Calculated properties

Within DFT (r2SCAN), a stack of monoclinic HfO2(010) between W(110) electrodes with 5.6 more O per nm² (remark: one small model of the interface) is found to have an areal Bader electron transfer to the metal gate (positive = gate gains electrons) of -7.27 per nm².
an a-Ta2O5 dielectric layer contacted on both sides by TiN(001) was studied in DFT (r2SCAN) (remark: one small model of the interface), where its areal Bader electron transfer to the metal gate (positive = gate gains electrons) equals -1.48 per nm².
Within LAK, a W(110)/a-Al2O3/W(110) MIM stack with an additional O areal density of 6.2 nm⁻² (remark: one small model of the interface) is found to have an areal Bader electron transfer to the metal gate (positive = gate gains electrons) of -7.80 per nm².
a Mo(110)/a-Al2O3/Mo(110) MIM stack with an additional O areal density of 6.2 nm⁻² was studied in DFT (r2SCAN) (remark: one small model of the interface), where its areal Bader electron transfer to the metal gate (positive = gate gains electrons) equals -7.59 per nm².